Calculated properties

[HSE06 hybrid DFT] Cu₂MgTa [Pmmm, #47]: lowest optical phonon at the zone centre (negative if imaginary) = 136.5 cm⁻¹